First-principles data

Task: estimate the LAK + defect scattering theory result for Si substituting for Mo in cubic Mo₃Al in #223 (remark: not checked against measurements).
Answer: residual resistivity increase per at.% of defects, dilute limit 29.4 μΩ cm per at.%

Task: estimate the optB88-vdW//rev-vdW-DF2 result for the surface reaction Rh(CH₂CHCH₂)₃* + H* ⟶ Rh(CH₂CHCH₂)₂* + CH₃CHCH₂* on the Rh(111) slab (remark: the same calculation in rev-vdW-DF2 missed its lab check; only an estimate, as no saddle converged).
Answer: activation barrier with respect to the separately adsorbed reactants 0.47 eV

Task: estimate the binary-encounter-Bethe (BEB) theory on Hartree-Fock orbitals with an ωB97M-V threshold result for gaseous ReOF2 (name: difluorooxorhenium) (remark: not checked against measurements; Hartree-Fock's electronic state may differ from DFT's).
Answer: total electron ionization cross section at 10 eV 0.0106 Å², total electron ionization cross section at 12 eV 0.160 Å², total electron ionization cross section at 15 eV 0.513 Å², total electron ionization cross section at 20 eV 1.44 Å², total electron ionization cross section at 30 eV 3.66 Å² and total electron ionization cross section at 50 eV 5.88 Å²

Task: estimate the ωB97X-D3(BJ) result for the post-reactive complex for MoF₆ + AlH(CH₃)₂ → MoHF₅ + Al(CH₃)₂F (ligand exchange, gas phase) (total electron spin 0).
Answer: entropy relative to the separated reactants at 298 K and 1 bar -164.3 J/(mol K), additional inter-reactant Mo–C bond distance 2.21 Å, order of the additional molybdenum-carbon bond between the two reacting species from Mayer analysis 0.95, additional inter-reactant F–Al bond distance 1.72 Å, order of the additional fluorine-aluminum bond between the two reacting species from Mayer analysis 0.78 and net charge of the first reactant fragment from Hirshfeld population analysis -0.47 e

Q: What does rev-vdW-DF2 on r2SCAN+rVV10 geometries give for one Ar atom in threefold-coordinated (sp²) amorphous BN (at the migration bottleneck of one glass model, centred 2.09 Å from the nearest atom before gas insertion, tightest contact 2.32 Å from guest Ar to host B) (remark: not checked against measurements; the glass is a bond-switching model; bonds of the glass change; counted from a lower form of the glass; one of the path's saddles is unconfirmed, so the barrier may be too low)?
A: The activation energy of permeability (peak of the lowest-barrier path across the glass, gas-phase reference) is 4.13 eV and the diffusion activation energy ED (maximum along the most favourable pathway through the glass, measured from the most stable site) is 4.38 eV.

Task: estimate the r2SCAN ΔSCF on r2SCAN+rVV10 geometries result for a C atom (bonded to 2 H, O and C; one of 4 alike) of intact adsorbed Hf(OEt)4 on hydroxylated α-Al₂O₃(0001) surface with 15.3 bridging OH groups per nm² (adsorbed at a surface density of 0.73 × 10¹⁴ per cm²) (remark: its lab check passed, but had no case like this).
Answer: C 1s binding energy (referenced to the vacuum level of the adsorbate-free surface, calibrated to one measured line) 290.94 eV

Q: What does r2SCAN+rVV10 give for the etch step *MoBr + *Br → MoBr2(g) (the Mo is an adatom, and takes Br from the terrace) on Mo(110) with 0.9 Br per nm² on its terrace (1.12 nm² cell) (remark: not checked against measurements; the initial surface has a lower form; the open-shell product is less sure)?
A: The energy change of reaction through to fully separated products is 5.95 eV.

Q: What does HSE06-D3(BJ) on r2SCAN+rVV10 geometries give for an antiparallel bilayer of WSi2N4 on MoSi2N4 in AbBcBbA CbBaBbC stacking (bottom-up stacking notation, uppercase anions, strained into a commensurate 1×1 cell) (remark: not checked against measurements)?
A: The ΔV (top vacuum − bottom vacuum) is 0.1 mV.

Task: estimate the r2SCAN+rVV10//rev-vdW-DF2 result for the bond scission of adsorbed SiCl₃CH₂CHCH₂ that gives CH₂CHCH₂* and SiCl₃* on the Si-terminated (111) surface of CoSi₂ (remark: not checked against measurements).
Answer: ΔrE for separately adsorbed species -0.98 eV

Task: estimate the LAK on r2SCAN geometries result for a Zn atom (bonded to 5 O; 3.81 Å from the defect) at an O vacancy holding one H (charge +1; as H on metal; the missing O was bonded to 1 In, 1 Ga and 2 Zn; nearest metals Ga at 1.9 Å, Zn at 2.0 Å, Zn at 2.4 Å, In at 2.8 Å and Zn at 3.6 Å) in amorphous In-Ga-Zn oxide (In:Ga:Zn = 1:3:6) (remark: such values missed their lab check; a learned potential made the glass; the sign means little, as η is near 1).
Answer: C_Q(⁶⁷Zn) 8.3 MHz

Task: estimate the harmonic transition-state theory on optB88-vdW//rev-vdW-DF2 result for the reaction Ru(dmbd)(CO)3* + O* → Ru(CH3C(CH)C(CH2)CH3)(CO)3* + OH* on Ru(10-15) (dmbd: 2,3-dimethylbutadiene) (remark: the same calculation in rev-vdW-DF2 missed its lab check on barriers; only an estimate, as no saddle converged).
Answer: log10 of the forward rate constant in s⁻¹ at 200 °C, per site at unit coverages -0.5, log10 of the forward rate constant in s⁻¹ at 300 °C, per site at unit coverages 2.1, log10 of the forward rate constant in s⁻¹ at 400 °C, per site at unit coverages 3.9 and log10 of the backward rate constant in site⁻¹ s⁻¹ at 300 °C and unit coverages -10.7

Task: estimate the a collision-limit estimate on CCSD(T)//PBE0-D3(BJ) result for the gas-phase reaction GaEt3(OMe2) → GaEt3 + Me2O (remark: not checked against measurements).
Answer: maximum possible log10 k∞ at 200 °C, k∞ in s⁻¹ 11.7 and maximum possible log10 k∞ at 300 °C, k∞ in s⁻¹ 12.7